Calculated properties

Q: What does PBEsol + Landauer transport give for Cl at the asymmetric 52.2° grain boundary (3 -4 0)/(2 -11 10) (Σ75) in bcc Mo (lowest arrangement found, 1.34 solute atoms per nm²) (remark: the same calculation in r2SCAN missed its lab check on pure metals' clean boundaries; the solute changed the boundary's structure; a lower structure may exist)?
A: The specific resistance added to the clean boundary's is 0.044 fΩ m², the specific resistance is 0.950 fΩ m², the mean electron reflection probability (incident from the (3 -4 0) grain) is 53.9 %, the mean electron reflection probability (incident from the (2 -11 10) grain) is 53.2 % and the Landauer conductance per area is 0.5643 ×10¹⁵ S/m².

Task: estimate the r²SCAN + Landauer transport result for F interstitial at the asymmetric 70° (10 6̄ 4̄ 1)/(8 6̄ 2̄ 9̄) grain boundary in hcp Ru (number 3 of 79 candidate sites, most stable first, ranked by a machine-learned force field, solute areal density 0.99 nm⁻²) (remark: this method missed its lab check on pure metals' clean boundaries).
Answer: specific resistance added to the clean boundary's 0.019 fΩ m², specific resistance 0.779 fΩ m², mean electron reflection probability (incident from the (10 -6 -4 1) grain) 52.3 %, mean electron reflection probability (incident from the (8 -6 -2 -9) grain) 58.0 % and Landauer conductance per area 0.7079 ×10¹⁵ S/m²

Task: estimate the r²SCAN + Landauer transport result for the Ag-doped Σ3 (112)[11̄0] symmetric tilt grain boundary of fcc Cu (replacing Cu, 6.39 solute atoms per nm²) (remark: this method missed its lab check on pure metals' clean boundaries; the solute changed the boundary's structure; may not be converged).
Answer: specific resistance added to the clean boundary's 0.058 fΩ m², specific resistance 0.163 fΩ m², mean electron reflection probability 15.5 % and Landauer conductance per area 0.9523 ×10¹⁵ S/m²